First-principles data

Q: What does LDA on r2SCAN+rVV10 geometries give for the short-circuited TiN(111)/Pca2_1-Hf$_{0.5}$Zr$_{0.5}$O$_{2}$(001)/TiN(111) heterostructure with each electrode terminated by its Ti plane (8 cation planes thick, ordered alloy, rock-salt TiN strained to fit the film, abrupt single-domain model, polarization counted from cubic fluorite, with Ti in place of all the outermost cations at its top interface, polarized away from the top interface) (remark: not checked against measurements; the film became distorted at an interface; the reference film became distorted at an interface)?
A: The shift of the top interface's electron barrier from the stoichiometric interface's is 0.43 eV.